Calculated properties

compound & space group & system & theory & remark & result & observed \\
\hline
MnB2 & P63/mmc & on the lattice of WB2 & PBEsol+DMFT & - & largest paramagnetic-state d-shell local moment at long times 1.797 μB; maximum short-time (τ = 0) d-shell moment 2.610 μB; QP mass enhancement 4.103 & - \\
tetragonal Sn2Au2Ba & I4/mmm & - & AM05 & doubtful: it relaxed to a cell whose proportions differ from the given one's by over 8%; without LO-TO splitting & highest phonon wavenumber at q = 0 (without LO–TO splitting) 136 cm^-1 & - \\
hexagonal InY2RbS4 & P-6m2 & - & HSE06+BSE & - & ground-state direct-exciton binding energy 0.361 eV; excitation energy of the lowest-lying bright excitonic state 2.658 eV; BSE refractive index at 589 nm 2.832 & - \\
SrAs2Se3S & P1 & - & MS-PBEl & - & E_form -0.7 eV/atom & - \\
Sc2AuGa3 & P3m1 & - & DFT-r2SCAN & - & average volume per atom 18 A^3/atom & - \\
tetragonal ordered Y3CdAl0.5In1.5 & I4mm & - & r2SCAN-L & doubtful: it includes the strain energy of another functional's geometry & E_form -0.5 eV/atom & - \\
SnHfO3 & R3m & - & DFT-r2SCAN & - & density ρ 7.975 g/cm3; mean nearest-neighbour distance 2.058 Å; unit-cell parameter a 5.868 Å; lattice parameter c 7.231 Å; average nearest-neighbor distance around Sn (CN = 6) 2.634 Å & - \\
rhombohedral AuLaSi2 & R-3m & - & DFT-PBEsol & without LO-TO splitting & highest phonon wavenumber at q = 0 (without LO–TO splitting) 277 cm^-1 & - \\
MgWN2 & P63mc & - & BEEF-vdW & - & average volume per atom 11 A^3/atom & - \\
rhombohedral ordered AlP0.6As0.2Sb0.2 & R3m & - & DFT-PBEsol & doubtful: differences from other cells or methods may come from unequal k-meshes, smearings or other settings; without LO-TO splitting & highest phonon wavenumber at q = 0 (without LO–TO splitting) 436 cm^-1 & - \\
rhombohedral CdThNAs & R-3m & - & revPBE0+SOC & - & calculated energy gap 1.6 eV & - \\
Ge3Si11 & R3m & +1.6% uniaxial strain along [1-100] & DFT-PBEsol & without LO-TO splitting & highest phonon wavenumber at q = 0 (without LO–TO splitting) 491 cm^-1 & - \\
rhombohedral sodium indate & R3m & - & mBJ & - & calculated energy gap 4.3 eV & NaInO2 (layered structure): band gap = 3.9 eV \\
tetragonal WVZr & P4/nmm & using the TiVW cell parameters & DFT-r2SCAN & - & c-axis resistivity–mean free path product 12.12 10⁻¹⁶ Ω m² & - \\
triclinic ordered Ta0.75Nb0.25NO & P1 & - & PBEsol+DMFT & - & calculated energy gap 2.5 eV & - \\
Rb2TlSbO4 & Imm2 & on the lattice of Rb2TlPO4 & PBEsol0 & - & calculated energy gap 4.7 eV & - \\
Cs2RbNbSe3Te & Cm & - & DFT (LDA) & - & m_h* (harmonic average over directions) 1.619 m_0; mixing energy relative to Rb3NbSe3Te and Cs3NbSe3Te in the R3m structure 2.577 meV per atom & - \\
triclinic Hg3Sb2BrCl & P1 & - & PBEsol+D3(BJ)+SOC & doubtful: it includes the strain energy of another functional's geometry & E_form -0.2 eV/atom & - \\
tetragonal ordered ThNI0.75Br0.25 & I4mm & - & DFT-HSE06 & - & calculated energy gap 3.9 eV & - \\
TiRu4Al3 & P4/mmm & - & DFT-r2SCAN & - & density ρ 8.166 g/cm3; mean nearest-neighbour distance 2.594 Å; unit-cell parameter a 4.246 Å; lattice parameter c 6.012 Å; average distance from the Ti site to its 8 nearest neighbors 2.615 Å & - \\
KGaO2 & P63/mmc & - & HSE06+BSE & - & BSE refractive index at 589 nm 1.976 & - \\
cubic ZnCs2GeCl6 & Fm-3m & - & DFT-r2SCAN & - & wavenumber of the lowest-lying optical phonon at the Brillouin zone centre (negative if imaginary) -56.16 cm^-1; mean long-wavelength refractive index 1.992; signed birefringence (n_ε − n_ω) 0.000 & - \\
monoclinic ordered CaTiSn0.5Si0.5O5 & C2 & biaxial ε_∥ = +2.25%, (010) plane & DFT-HSE06 & - & average volume per atom 13 A^3/atom & - \\
Sn2ZrSe6 & R-3 & -2.4% biaxial strain in the (0001) plane & r2SCAN+D3(BJ) & - & average volume per atom 26 A^3/atom & - \\